Within PBEsol on HSE06 geometries, a Hᵢ-Hᵢ pair in cubic Y₂O₃ (charge +1, spin 1/2, about C1 symmetry, nucleus: H with 6 O at 2.33 to 2.59 Å and 4 Y at 2.40 to 2.46 Å, part of the defect and with the most spin) (remark: this charge is never the stable one) is found to have an isotropic ¹H hyperfine coupling a of 873 MHz, an axial ¹H hyperfine coupling b (A∥ = a + 2b) of 0.65 MHz and a net spin on the atom (in its Voronoi cell) of 0.500 electrons.

An Y_Hf-Hᵢ pair in m-HfO₂ (charge +1, spin 1/2, about C1 symmetry, nucleus: H with 1 O at 0.98 Å and 1 Hf at 2.35 Å, part of the defect, 2.82 Å from the atom with the most spin) was studied in PBEsol on HSE06 geometries, where its isotropic ¹H hyperfine coupling a equals -0.37 MHz, its axial ¹H hyperfine coupling b (A∥ = a + 2b) equals 1.75 MHz and its net spin on the atom (in its Voronoi cell) equals 0.000 electrons.

A vacancy of P next to interstitial H in zinc-blende GaP (space group F-43m) (charge -1, spin 1/2, about Cs symmetry, nucleus: H with 1 Ga at 1.59 Å, part of the defect, 2.29 Å from the atom with the most spin) was studied in PBEsol on HSE06 geometries, where its isotropic ¹H hyperfine coupling a equals -7.91 MHz, its axial ¹H hyperfine coupling b (A∥ = a + 2b) equals 6.83 MHz and its net spin on the atom (in its Voronoi cell) equals 0.081 electrons.